We ran r2SCAN+D3(BJ)-ATM on Mg3CdTa2Pd18 (space group I4mm) (remark: doubtful: it includes the strain energy of another functional's geometry) and found that its enthalpy of mixing ΔH_mix from the P4/mmm end members Mg2TaPd9 and Cd2TaPd9 is 1.008 meV per atom.